DFT results

| Crystal | Space group | Case | lab value | Method | Remark | Surface formation energy [J/m²] |
|---|---|---|---|---|---|---|
| W2Si3As3TeS3 | P-6, no. 174 | (0001) face | - | r2SCAN+rVV10 | - | 0.14 |
| zincospiroffite (Zn2Te3O8) | - | (112) face | - | r²SCAN | - | 0.44 |
| monoclinic tridymite (SiO2) | Cc | (10-2) surface | SiO2 (amorphous): mean surface energy 0.27 J/m² (surface enthalpy) | r²SCAN | may be polar | 2.09 |
| AuZn3AgO5 | Cm, no. 8 | (20-1) face | - | r²SCAN | may be polar | 0.89 |
| Ba2LaAs2I | P-3m1 | (01-13) surface | - | r²SCAN | - | 0.40 |
| ClO3F | R3m | (02-21) surface | - | r2SCAN+rVV10 | - | 0.08 |
| silver zinc iodide (Ag2ZnI4) | I-4, no. 82 | (001) face | - | r²SCAN | - | 0.12 |
| V3N | C2221 | (131) surface | - | r²SCAN | - | 2.73 |
| ZnTl2SiTe4 | I-42m, no. 121 | (310) face | - | r²SCAN | - | 0.24 |
| Al2Fe7Ti2Si | Immm, no. 71 | (001) face | - | r²SCAN | - | 2.29 |
| Ni3FeB2 | Fmm2, no. 42 | (101) face | - | r²SCAN | - | 2.46 |
| TaMn | Pm-3m | (110) surface, no spin | - | r²SCAN | - | 3.32 |
| MnFe2CoAl4 | P4/mmm | (001) surface | - | r²SCAN | - | 2.11 |
| Mo6V2Ti | P-31m, no. 162 | (3-1-21) face | - | r²SCAN | - | 3.05 |
| CoNiSi4 | R-3m | (01-15) surface, no spin | - | r²SCAN | - | 1.74 |
| PbPt4Ge6P6 | R-3, no. 148 | (11-20) face | - | PBEsol | - | 1.31 |